Calculated properties

With detailed balance with unit sticking on RPBE//rev-vdW-DF2, we obtain for MoO₂F₂ on the (110) surface of molybdenum (remark: the same calculation in rev-vdW-DF2 missed its lab check on binding energies) a log10 of the rate constant for desorption in s⁻¹ at 200 °C of -8.3, a log10 of the rate constant for desorption in s⁻¹ at 300 °C of -3.8 and a log10 of the rate constant for desorption in s⁻¹ at 400 °C of -0.7.